r2SCAN meta-GGA run on monoclinic La2Y2Sc2O9 (space group Cm, no. 8), substitutional Ti on the Y site (Ti_Y) (5-fold site), on 1 of 4 sublattice sites finished: average bond length at the dopant site (5 nearest neighbors) = 1.919 angstrom, per-atom volume change ΔV/V_0 = 4.878 %
HSE06 hybrid DFT run on rhombohedral Tl3TaS3Se (space group R3m, no. 160), substitutional Cd on the Tl site (Cd_Tl), on 1 of 12 sublattice sites (remark: doubtful: the result may have an error that comes from the set-up or the analysis) finished: average bond length at the dopant site (5 nearest neighbors) = 3.060 angstrom
HSE06 hybrid DFT run on monoclinic BTO (space group P2_1/m, no. 11), substitutional Sc on the Ba site (Sc_Ba), on 1 of 6 sublattice sites finished: average bond length at the dopant site (5 nearest neighbors) = 2.073 angstrom, per-atom volume change ΔV/V_0 = -5.072 %